Calculated properties

When NaLiCl2 [P4/mmm] is calculated with PET-OMAD-S+D3(BJ) (machine-learned potential), the bulk modulus B0 is 33 GPa.

We ran hybrid DFT (HSE06) on rhombohedral GaN4ScY2 (11-20) [R3m, No. 160] (4.9 Å thick) and found that its electron affinity χ is 2.1 eV.

We ran PET-MAD-S 1.6 (machine-learned potential) on rhombohedral Al2As3Ga2Sb [R3m, No. 160] and found that its mean atomic volume is 24 Å³ per atom.

When the (100) surface of RuNiGe2 [P21] (9.5 Å film) is calculated with DFT (r2SCAN) (remark: doubtful: it includes the strain energy of another functional's geometry), the E_surf is 1.6 J/m².